[r2SCAN ΔSCF on r2SCAN+rVV10 geometries] amorphous SiO2 with 4.1 OH groups/nm², C atom (in C12H31MoN4; bonded to 3 H and C; one of 6 alike) of reacted Mo(NtBu)2(NMe2)2 (turned into C12H31MoN4 (with H from the slab, on O)), coverage 0.34 per nm² (remark: its lab check passed, but had no case like this; one small patch, and a learned potential made the glass; the surface is metastable, as it has a lower form; other products may be lower): C 1s core-level binding energy (CLBE, from the surface's pre-adsorption vacuum level, aligned to one measured peak) = 289.85 eV
[HSE06 ΔSCF on r2SCAN+rVV10 geometries] pristine p(2×2)-reconstructed Si(100) with buckled dimers, C atom (in C5H7O; bonded to 3 H and C; one of 2 alike) of reacted acetylacetone (enol) (split into C5H7O (on Si) and OH (on Si)), coverage 0.85 per nm² (remark: other products may be lower; less sure, as electrons probably drifted into a level that the hole pulls down): C 1s core-level binding energy (CLBE, from the surface's pre-adsorption vacuum level, aligned to one measured peak) = 290.30 eV
[RPBE ΔSCF on r2SCAN+rVV10 geometries] Ru(0001)-p(2×2)-O (θ = 1/4, hcp sites), C atom (in C6H18HfN3; bonded to 3 H and N; one of 6 alike) of the adsorbed product of the step Hf(NMe2)4 → Hf(NMe2)3* + NMe2*, coverage 0.99 per nm² (remark: its lab check passed, but had no case like this; the product may have lower forms): C 1s binding energy (referenced to the Fermi level, calibrated to one measured line) = 285.21 eV
[HSE06 ΔSCF on r2SCAN+rVV10 geometries] amorphous Al2O3 with 7.2 OH groups/nm², C atom (in a molecule with no bond to the surface; bonded to 3 F and C) of intact adsorbed CF3COOH, coverage 0.90 per nm² (remark: its lab check passed, but had no case like this; one small patch, and a learned potential made the glass; the surface is metastable, as it has a lower form; at best metastable, as a reacted form is lower): C 1s core-level binding energy (CLBE, from the surface's pre-adsorption vacuum level, aligned to one measured peak) = 298.26 eV
[r2SCAN ΔSCF on r2SCAN+rVV10 geometries] amorphous HfO2 with 6.7 OH groups/nm², C atom (bonded to H, 2 C and Mg; one of 6 alike) of intact adsorbed MgCp2, coverage 0.84 per nm² (remark: its lab check passed, but had no case like this; one small patch, and a learned potential made the glass; partly dissociated, with a bond stretched by over 18%): C 1s core-level binding energy (CLBE, from the surface's pre-adsorption vacuum level, aligned to one measured peak) = 288.02 eV